r2SCAN run on S substituting for Ru at the coincidence interface of RuAl(110) with N-terminated TiN(111), A = 1.64 nm² per solute, coincidence lattice of 13:21 surface meshes, azimuthal rotation 11.3°, TiN strained by 1.7% and -1.2% (remark: not checked against measurements; an idealized interface, with no sites tried inside the TiN; the host has moments that may be an artifact) finished: free-surface segregation energy from a substitutional site in bulk RuAl (negative if bound) (solute on the RuAl fracture surface) = -2.83 eV
PBEsol run on ZrO2 in the monoclinic P21/c phase, Sc substituting on 12.5% of cation sites and F on 6.25% of anion sites, no applied stress, one SQS realization with cell contents Zr28Sc4O60F4 finished: mean static permittivity (at fixed strain) = 19.5, lowest principal static permittivity (at fixed strain) = 16.6, middle principal static permittivity (at fixed strain) = 20.5, highest principal static permittivity (at fixed strain) = 21.3
ωB97X-D3(BJ) run on gaseous RuCl2⁻, quartet, anion of: ruthenium dichloride finished: Ru-Cl distance (center to ligand) = 2.312 Å, Cl-Ru-Cl angle = 180 degrees
HSE06 run on N on O's site in amorphous InGaZnO4 (cooled at 3 K/ps), at an O site originally bonded to Zn at 1.98 Å, In at 2.15 Å, In at 2.17 Å, In at 2.19 Å (remark: a learned potential made the glass; not checked against measurements, and a related check on crystals missed; the RPA puts such levels lower in energy; one site in one model) finished: transition level below conduction band (+1/-1) = 0.97 eV